Simulation summary

| compound | space group | theory | remark | calculated absorption edge offset above E_g [eV] | photon energy at which the direct absorption coefficient reaches 10 μm⁻¹ [eV] | direct optical absorption coefficient α at λ = 589 nm [per μm] | theoretical maximum power conversion efficiency of a 0.5 μm thick solar cell from direct absorption [%] |
|---|---|---|---|---|---|---|---|
| rhombohedral Tl4Dy3ScS8 | R-3m | r²SCAN+rVV10 shifted to the HSE06 gap | 4f levels left out | 1.26 | 3.51 | 0.0052 | 3.1 |